Calculated properties

CCHCHCCHC* → CCHCHC* + CHC* on Ni(111) by optB88-vdW//rev-vdW-DF2 (remark: not checked against measurements) -> ΔE$_{rxn}$ (species adsorbed separately) 0.30 eV
bare Ru(0001) slab, reacted SiMe2Cl2 (split into C2H6ClSi (on Ru) and Cl (on Ru)), coverage 0.99 per nm² by r2SCAN on r2SCAN+rVV10 geometries (remark: other products may be lower) -> work function after adsorption 4.43 eV
W(110) (clean surface), trichloro(cyclopentadienyl)hafnium adsorbed on a full inhibitor layer of aniline (bound by aniline → C6H6N* + ½ H2; 2.0 per nm²), 1.48 nm² cell, gas at 10 Pa by transition-state theory on rev-vdW-DF2//r2SCAN+rVV10 (remark: not checked against measurements; the adsorbed precursor has a lower state, perhaps behind a barrier; with estimated vibrations) -> log₁₀ of the equilibrium fractional surface coverage of the undissociated molecule at 250 °C, reactions excluded -7.3
gas-phase reaction SnH3F → SnH2F + H by a collision-limit estimate on ωB97M-V//PBE0-D3(BJ) (remark: not checked against measurements) -> upper-limit estimate of log10(k$_∞$ / s⁻¹) at T = 200 °C -17.4, upper-limit estimate of log10(k$_∞$ / s⁻¹) at T = 300 °C -11.4, upper-limit estimate of log10(k$_∞$ / s⁻¹) at T = 400 °C -7.2
Sc at the Σ9 symmetric tilt boundary with GB plane (114) and tilt axis [1$\bar{1}$0] in bcc Mo, one solute atom per 0.84 nm² by r²SCAN (remark: not checked against measurements) -> E(solute at its most stable site on either fracture surface) − E(solute on a substitutional site in bulk Mo) -1.52 eV
α-quartz SiO2 (space group P3221), interstitial C by r2SCAN with HSE06 band edges (remark: a lower state may be missing; an unsure finite-size correction; the carriers may be the host's own; a charge may not be stable; the host's gap may be too narrow) -> (4+/2+) thermodynamic transition level above the valence band edge 0.40 eV, (4+/2+) thermodynamic transition level below the conduction band edge 7.39 eV
isolated TiO$_2$(100) slab of 8 cation layers cleaved from bulk anatase (I41/amd), 2×1 cell, with 4 HCl taken up on each face per 72 Å² cell by one-shot HSE06 on r2SCAN+rVV10 orbitals and geometries (remark: not checked against measurements; these methods wrongly put other TiO2 phases below rutile) -> formation energy from bulk rutile (P42/mnm) and free HCl molecules at 0 K -139.4 meV per cation, bulk energy of the corresponding polymorph with respect to rutile (P42/mnm) -90.5 meV per cation
Zr$_2$Al$_2$O$_7$ in non-crystalline form, one He atom, at one cell's bottleneck, in a ring of 1 Al, 3 Zr and 4 O atoms, centred 1.63 Å from the nearest atom of the undisturbed glass, closest contact He to O 1.90 Å by transition-state theory on r2SCAN+rVV10 (remark: not checked against measurements; a learned potential made the glass; uncertain by an order of magnitude or more; a real film may be far more permeable) -> log_10 of the 25 °C dilute-gas permeability through that cell, expressed in mol s⁻¹ m⁻¹ Pa⁻¹ -47.3, log_10 of the 200 °C dilute-gas permeability through that cell, expressed in mol s⁻¹ m⁻¹ Pa⁻¹ -34.8, log_10 of the 400 °C dilute-gas permeability through that cell, expressed in mol s⁻¹ m⁻¹ Pa⁻¹ -28.5
fluorinated silicate glass (SiOF) containing 7 at.% F (Si$_{36}$F$_8$O$_{68}$ cell), one Ne atom, at one cell's bottleneck, in a ring of 11 Si and 11 O atoms, centred 2.17 Å from the nearest atom of the undisturbed glass, closest contact Ne to O 2.53 Å by r2SCAN+rVV10 (remark: not checked against measurements; the glass is a bond-switching model) -> activation energy for permeation, from the gas phase to the top of the easiest path through the glass 0.16 eV, migration barrier from the lowest-energy site to the highest saddle point on the most favorable path through the glass 0.31 eV, ZPVE contribution to the permeation energy barrier 0.02 eV
the reaction AlH(N(CH3)2)* → AlH* + N(CH3)2* on Al/Co-terminated CoAl(110) by r2SCAN+rVV10//rev-vdW-DF2 (remark: this method puts whole depositions too far uphill; the slab's lower magnetic state isn't used) -> ΔE$_{rxn}$ (species adsorbed separately) 0.79 eV
bixbyite indium oxide (space group Ia$\bar{3}$, no. 206), P$_{O}$, net spin 1 μB at charge +2 and 0 μB at charge +1 by HSE06 (remark: it has rearranged away from the named sites; one charge is never the lowest (negative U); such values missed their lab check) -> relaxation energy in charge state +2, from the equilibrium geometry of charge state +1 0.80 eV, mean number of phonons emitted (Huang–Rhys factor) on relaxing in charge state +2 from the charge +1 geometry 24, effective vibrational energy ħΩ of the charge +2 state along the +2/+1 configuration coordinate 27 meV, relaxation energy in charge state +1, from the equilibrium geometry of charge state +2 0.86 eV, mean number of phonons emitted (Huang–Rhys factor) on relaxing in charge state +1 from the charge +2 geometry 25, effective vibrational energy ħΩ of the charge +1 state along the +2/+1 configuration coordinate 29 meV
Pd$_5$Ba$_2$Ge$_4$ (space group Cmce, no. 64), r2SCAN structure, axes c < a < b by r2SCAN + Boltzmann transport with a constant mean free path (remark: not checked against measurements) -> three-axis-averaged transverse orbital Δρ/ρ(0) at Bℓ = 100 T nm (ℓ the mean free path) 3.7 %, three-axis-averaged transverse orbital Δρ/ρ(0) at Bℓ = 1000 T nm (ℓ the mean free path) 67 %, longitudinal orbital MR (three-axis average, field × mean free path = 100 T nm) 1.4 %, longitudinal orbital MR (three-axis average, field × mean free path = 1000 T nm) 18 %